Calculated properties

reaction MoF5* + BH2* → MoF4* + BH2F* on Mo(110) precovered with 23.2 B per nm², lateral cell area: 1.12 nm² | rev-vdW-DF2 (remark: this method missed its lab check on clean surfaces' barriers; the clean surface's value is doubtful; the barrier may be too low, as DFT didn't follow the whole path; only an estimate, as no saddle converged; further bonds break past the saddle) | energy of the transition state less that on the clean surface, both relative to the gas: 2.56 eV
reaction Ru(tmm)(CO)3* → Ru(CO)3* + tmm* on Ru(0001) precovered with 7.5 NH per nm², 1.59 nm² cell, tmm: trimethylenemethane | optB88-vdW//rev-vdW-DF2 (remark: the same calculation in rev-vdW-DF2 missed its lab check on clean surfaces' barriers; the barrier may be too high, as the path starts above the reactants' lowest state; DFT didn't follow the whole path; the clean surface's value is doubtful; it binds differently on the clean surface) | energy of the transition state less that on the clean surface, both relative to the gas: 1.85 eV
Rh(CH₂CHCH₂)₃* → Rh(CH₂CHCH₂)₂* + CH₂CHCH₂* on Rh(111) precovered with 5.1 O atoms/nm², lateral cell area: 1.57 nm² | rev-vdW-DF2 (remark: this method missed its lab check on clean surfaces' barriers; the clean surface was searched harder than the layer; only an estimate, as no saddle converged; the clean surface's value is doubtful) | energy of the transition state less that on the clean surface, both relative to the gas: 0.04 eV
reaction Ir(MeCp)(chd)* → Ir(cyclo[CH2CHCHCHCHCH])(MeCp)* + H* on Ir(111) precovered with 5.6 NH per nm², 1.61 nm² cell, chd: 1,3-cyclohexadiene | rev-vdW-DF2 (remark: this method missed its lab check on clean surfaces' barriers; the layer has a lower arrangement that the search missed; the search may have missed a lower arrangement of the layer; it binds differently on the clean surface) | energy of the transition state less that on the clean surface, both relative to the gas: 0.92 eV